Calculated properties

| crystal | space group | system | method | remark | energy of the lowest plasmon for the best-conducting or the mean polarisation [eV] |
|---|---|---|---|---|---|
| hexagonal TbAu3In2 | No. 194 | wavelength: 633, thickness: 10 | PBEsol, for the best-conducting or the mean polarisation | above a zero of ε1 at 0.74 eV that is too damped to count | 11.87 |
| cubic CaY<sub>3</sub>Te<sub>4</sub> | Pm-3m | - | r2SCAN, for the best-conducting or the mean polarisation | - | 2.04 |
| trigonal InSn<sub>4</sub>Sb<sub>7</sub> | P-3m1 | - | r2SCAN+rVV10, for the best-conducting or the mean polarisation | - | 14.61 |
| tetragonal BiO<sub>2</sub> (bismuth tetroxide) | P4<sub>2</sub>/mnm | - | r2SCAN, for the best-conducting or the mean polarisation | - | 1.54 |
| cubic Sc<sub>3</sub>HfN<sub>4</sub> | Pm-3m | - | r2SCAN, for the best-conducting or the mean polarisation | - | 1.88 |
| cubic CaScO<sub>2</sub> | Fd-3m | - | r2SCAN, for the best-conducting or the mean polarisation | - | 2.83 |
| tetragonal KMg<sub>2</sub>SbP | P4/nmm | - | r2SCAN, for the best-conducting or the mean polarisation | - | 2.09 |
| cubic CaMgCoH<sub>6</sub> | F-43m | - | r2SCAN, for the best-conducting or the mean polarisation | above a zero of ε1 at 0.37 eV that is too damped to count | 1.91 |
| tetragonal Ca<sub>5</sub>BiO<sub>5</sub> | P4/mmm | - | r2SCAN, for the best-conducting or the mean polarisation | - | 2.72 |
| Li5Sn2 | R-3m | - | r2SCAN, for the best-conducting or the mean polarisation | above a zero of ε1 at 1.59 eV that is too damped to count | 12.21 |
| Mo2C8O2NCl4 | Cmmm | - | r2SCAN, for the best-conducting or the mean polarisation | - | 2.40 |
| TbSb | Fm-3m | - | r2SCAN+rVV10, for the best-conducting or the mean polarisation | above a zero of ε1 at 0.57 eV that is too damped to count | 15.23 |